Calculated properties

At the GGA-PBEsol level, NaPSeTe (P3m1) (at 3 GPa) shows a lattice parameter along the a axis of 4.335 Å, a lattice constant c of 6.965 Å, a crystallographic density Dx of 3.817 g/cc, an average nearest-neighbor distance ⟨dNN⟩ of 2.508 Å, a shortest Te nearest-neighbour distance of 2.376 Å and a maximum distance from Te to its first-shell neighbors of 2.376 Å. At the GGA-PBEsol level, TaNb4N5 (R-3m) (at 8 GPa) shows a lattice parameter along the a axis of 3.075 Å, a lattice constant c of 37.60 Å, a crystallographic density Dx of 10.07 g/cc, an average nearest-neighbor distance ⟨dNN⟩ of 2.166 Å, a shortest Ta nearest-neighbour distance of 2.155 Å and a maximum distance from Ta to its first-shell neighbors of 2.155 Å. At the PBE+D3(BJ) level, Mo4S7Se (Pm) (uniaxially strained by +2.25% along [010]) shows a lattice parameter along the a axis of 5.448 Å, a b-axis lattice constant of 3.235 Å, a lattice constant c of 12.14 Å, a crystallographic density Dx of 5.335 g/cc, an average nearest-neighbor distance ⟨dNN⟩ of 2.403 Å and a shortest Se nearest-neighbour distance of 2.516 Å. At the r²SCAN level, pyrochlore Bi2Ru2O7 shows a lattice parameter along the a axis of 10.29 Å, a crystallographic density Dx of 8.914 g/cc and an average nearest-neighbor distance ⟨dNN⟩ of 2.056 Å. When Bi2Ru2O7 (Fd-3m) is measured, a = 10.29 Å (pyrochlore, powder, Bi- and O-deficient, refined occupancies Bi 0.934, O2 0.87, XRD Rietveld refinement).